According to r²SCAN+rVV10, amorphous Ge16Sb16Se68 (remark: a learned potential made the glass) has a high-frequency dielectric constant ε_∞ of 7.62 and an ε(0) of 12.7. According to r²SCAN+rVV10, amorphous (ZnO)0.66(HfO2)0.17(SnO2)0.17 (remark: a learned potential made the glass) has a high-frequency dielectric constant ε_∞ of 4.26 and an ε(0) of 15.6. According to r²SCAN+rVV10, amorphous (SnO2)0.51(GeO2)0.29(WO3)0.2 (remark: a learned potential made the glass) has a high-frequency dielectric constant ε_∞ of 3.67 and an ε(0) of 11.9. At the r²SCAN+rVV10 level, amorphous (ZrO2)0.67(HfO2)0.25(SiO2)0.08 (remark: a learned potential made the glass) shows a high-frequency dielectric constant ε_∞ of 4.55 and an ε(0) of 21.5.